CoSi in P213, randomly placed Co vacancies, 3.1 per 100 lattice sites, or 6% of the Co sites
functional: PBEsol
typical Co–Co NN distance: 2.68 Å
typical separation of Co from its nearest Si neighbour: 2.29 Å
typical Si–Si NN distance: 2.69 Å

amorphous Co20Si80, melt-quenched
functional: PBEsol
remark: not fully relaxed; a learned potential made the glass
characteristic distance from Co to its nearest Co neighbour: 2.65 Å
typical separation between each Co atom and its closest Si atom: 2.23 Å
characteristic distance from Si to its nearest Si neighbour: 2.38 Å

cobalt disilicide (CoSi2) in Fm-3m, no. 225, randomly located silicon vacancy defects (V_Si), c = 12.1/100 per lattice site, or 18% relative to Si sites only
functional: PBEsol
remark: the lattice partly rebuilt itself on relaxing; a cell changed shape, which a film might not allow; not fully relaxed
typical Co–Co NN distance: 2.76 Å
typical separation of Co from its nearest Si neighbour: 2.23 Å
typical Si–Si NN distance: 2.48 Å